Computed values

1. ILaN2Th (space group P2_1/m, no. 11), at 1 GPa: r²SCAN lowest optical phonon frequency at Γ (imaginary shown as negative) 39.94 cm^-1
2. AuInSTe (space group Cc, no. 9): MACE-MPA-0 (machine-learned potential) K0 12 GPa
3. CsF2 (space group I4/mmm, no. 139), +1.8% shear strain between [110] and [001]: mBEEF density of states N(E) averaged over approximately EF ± 0.2 eV 0.624 states/eV per atom, mean magnitude of the group velocity on the Fermi surface 3.729 10⁵ m/s
4. InS3Sb (space group C2/m, no. 12), -0.5% biaxial strain in the (100) plane: rVV10 strain energy 0.375 meV atom⁻¹, half-trace of the in-plane stress tensor (compression negative) -0.478 GPa